hexagonal cadmium(II) sulfide, -0.8% biaxial strain in the (0001) plane / DFT-PBE / a-axis lattice constant 4.167 Å / lattice constant c 6.883 Å / theoretical density 4.636 g/cm^3 / nearest-neighbor distance averaged over all atoms 2.559 Å / shortest S–neighbor distance in the first coordination shell 2.559 Å / largest S–ligand distance in the first coordination shell 2.569 Å; vs measured: unstrained CdS (hexagonal, P63mc): density = 4.82 g/cm³ (298 K); unstrained CdS (wurtzite, P63mc): a = 4.14, c = 6.75 Å
HfSiO4 in P-6m2 / DFT-PBEsol / a-axis lattice constant 5.811 Å / lattice constant c 9.415 Å / theoretical density 3.264 g/cm^3 / nearest-neighbor distance averaged over all atoms 1.698 Å / shortest Hf–neighbor distance in the first coordination shell 1.925 Å / largest Hf–ligand distance in the first coordination shell 1.930 Å; vs measured: HfSiO4 (hafnon, zircon type, I41/amd): density = 7 g/cm³
trigonal SnMoS3Se in P3m1, trigonal / rVV10 / a-axis lattice constant 3.578 Å / lattice constant c 11.89 Å / theoretical density 4.908 g/cm^3 / nearest-neighbor distance averaged over all atoms 2.560 Å
tetragonal ferrous orthotitanate in I41/amd, tetragonal / PBE+U / a-axis lattice constant 6.153 Å / lattice constant c 8.500 Å
tetragonal Si5C3Ge2 in I-4m2, tetragonal, +1.5% biaxial strain in the (001) plane / DFT (r2SCAN) / a-axis lattice constant 3.410 Å / lattice constant c 24.35 Å / theoretical density 3.772 g/cm^3 / nearest-neighbor distance averaged over all atoms 2.043 Å / shortest Ge–neighbor distance in the first coordination shell 2.290 Å / largest Ge–ligand distance in the first coordination shell 2.291 Å
tetragonal TiV4Si3 in I4/mcm, tetragonal / DFT (r2SCAN) / a-axis lattice constant 9.508 Å / lattice constant c 4.685 Å / theoretical density 5.268 g/cm^3 / nearest-neighbor distance averaged over all atoms 2.456 Å / shortest Si–neighbor distance in the first coordination shell 2.343 Å / largest Si–ligand distance in the first coordination shell 2.728 Å
orthorhombic PtAgCuAl in Pmmm, orthorhombic, -1.6% uniaxial strain along [010] / DFT (r2SCAN) / a-axis lattice constant 3.616 Å / unit cell dimension b 3.836 Å / lattice constant c 4.153 Å / theoretical density 11.34 g/cm^3 / nearest-neighbor distance averaged over all atoms 2.636 Å / shortest Pt–neighbor distance in the first coordination shell 2.636 Å
Ti3SiO8 in P2/m, -3.6% biaxial strain in the (001) plane / DFT-PBEsol / a-axis lattice constant 4.330 Å / unit cell dimension b 2.769 Å / lattice constant c 9.411 Å / theoretical density 4.410 g/cm^3 / nearest-neighbor distance averaged over all atoms 1.851 Å / shortest Ti–neighbor distance in the first coordination shell 1.884 Å
monoclinic Fe3Co2 in C2/m, monoclinic, +2% biaxial strain in the (010) plane / DFT-PBE / a-axis lattice constant 9.164 Å / unit cell dimension b 2.775 Å / lattice constant c 6.473 Å / theoretical density 8.097 g/cm^3 / nearest-neighbor distance averaged over all atoms 2.466 Å / shortest Co–neighbor distance in the first coordination shell 2.465 Å
HfZrTi2O8 in P2 / DFT-PBEsol / a-axis lattice constant 5.467 Å / unit cell dimension b 5.481 Å / lattice constant c 5.744 Å / theoretical density 5.391 g/cm^3 / nearest-neighbor distance averaged over all atoms 1.946 Å / β (conventional cell) 118.0 deg
monoclinic Fe3Rh3AsP2 in Pm, monoclinic / DFT-PBE / a-axis lattice constant 6.089 Å / unit cell dimension b 3.545 Å / lattice constant c 6.125 Å / theoretical density 8.666 g/cm^3 / nearest-neighbor distance averaged over all atoms 2.350 Å / β (conventional cell) 117.3 deg
Ca3Hf3Al2C2 in P-4m2, -0.5% uniaxial strain along [110] / DFT-PBE / a-axis lattice constant 4.648 Å / lattice constant c 9.485 Å / theoretical density 5.945 g/cm^3 / nearest-neighbor distance averaged over all atoms 2.492 Å / shortest C–neighbor distance in the first coordination shell 2.177 Å / largest C–ligand distance in the first coordination shell 2.565 Å
orthorhombic HfZr2CN2 in Imm2, orthorhombic / DFT-PBE / a-axis lattice constant 3.264 Å / unit cell dimension b 4.607 Å / lattice constant c 9.809 Å / theoretical density 9.028 g/cm^3 / nearest-neighbor distance averaged over all atoms 2.293 Å / shortest Hf–neighbor distance in the first coordination shell 2.273 Å
rhombohedral IrCo3GeSi3 in R3, rhombohedral / DFT-PBE / a-axis lattice constant 6.445 Å / lattice constant c 7.998 Å / theoretical density 9.107 g/cm^3 / nearest-neighbor distance averaged over all atoms 2.360 Å / shortest Si–neighbor distance in the first coordination shell 2.346 Å / largest Si–ligand distance in the first coordination shell 2.961 Å
tetragonal Li2CdSiSe4 in I-4, tetragonal / DFT-PBEsol / a-axis lattice constant 5.911 Å / lattice constant c 10.98 Å / theoretical density 4.071 g/cm^3 / nearest-neighbor distance averaged over all atoms 2.397 Å / shortest Se–neighbor distance in the first coordination shell 2.286 Å / largest Se–ligand distance in the first coordination shell 2.623 Å
cubic dysprosium dialuminide in Fd-3m, cubic / DFT-PBEsol / a-axis lattice constant 7.791 Å / theoretical density 6.080 g/cm^3 / nearest-neighbor distance averaged over all atoms 2.913 Å; vs measured: a = 7.835 Å (MgCu2 type, X-ray diffraction), density = 5.965 g/cm³ (X-ray density)
Hf3TiO8 in Immm / DFT-PBEsol / a-axis lattice constant 6.276 Å / unit cell dimension b 6.727 Å / lattice constant c 6.730 Å / theoretical density 8.314 g/cm^3 / nearest-neighbor distance averaged over all atoms 2.008 Å
hexagonal MoRu in P-6m2, hexagonal / DFT (r2SCAN) / a-axis lattice constant 2.753 Å / lattice constant c 4.425 Å / theoretical density 11.26 g/cm^3 / nearest-neighbor distance averaged over all atoms 2.724 Å / shortest Ru–neighbor distance in the first coordination shell 2.724 Å / largest Ru–ligand distance in the first coordination shell 2.753 Å
Au4CuAgSn6 in P3m1, +1.5% uniaxial strain along [0001] / DFT-PBEsol / a-axis lattice constant 4.280 Å / lattice constant c 16.56 Å / theoretical density 10.56 g/cm^3 / nearest-neighbor distance averaged over all atoms 2.762 Å / shortest Au–neighbor distance in the first coordination shell 2.610 Å / largest Au–ligand distance in the first coordination shell 2.857 Å
orthorhombic TiVCo2Si2 in Pmn21, orthorhombic, -0.75% biaxial strain in the (001) plane / DFT-PBE / a-axis lattice constant 3.595 Å / unit cell dimension b 5.988 Å / lattice constant c 6.917 Å / theoretical density 6.086 g/cm^3 / nearest-neighbor distance averaged over all atoms 2.352 Å / shortest V–neighbor distance in the first coordination shell 2.527 Å
CsCl-type BeCo / DFT-PBE / a-axis lattice constant 2.591 Å / theoretical density 6.483 g/cm^3 / nearest-neighbor distance averaged over all atoms 2.244 Å; vs measured: a = 2.624 Å (B2), density = 6.307 g/cm³ (X-ray density)
Nb2O5 in I4/mmm / DFT (r2SCAN) / a-axis lattice constant 5.240 Å / lattice constant c 9.604 Å / theoretical density 3.348 g/cm^3 / nearest-neighbor distance averaged over all atoms 1.908 Å / smallest separation between any niobium atom and another atom 1.888 Å; vs measured: Nb2O5 (phase not stated): density = 4.5 g/cm³
orthorhombic NbWMo2 in Cmm2, orthorhombic, +3% uniaxial strain along [100] / DFT-PBE / a-axis lattice constant 3.288 Å / unit cell dimension b 4.495 Å / lattice constant c 8.989 Å / theoretical density 11.71 g/cm^3 / nearest-neighbor distance averaged over all atoms 2.749 Å / shortest Nb–neighbor distance in the first coordination shell 2.785 Å
orthorhombic W2MoO9 in Cmmm, orthorhombic / DFT-PBE / a-axis lattice constant 5.416 Å / unit cell dimension b 16.25 Å / lattice constant c 3.829 Å / theoretical density 5.989 g/cm^3 / nearest-neighbor distance averaged over all atoms 1.913 Å